Calculated properties

| formula | symmetry | system | theory | N(E) within ~0.2 eV of EF [states/eV per atom] |
|---|---|---|---|---|
| tetragonal CuLaTe | P4/nmm, #129 | in the unit cell of LaAuTe | WC | 0.202 |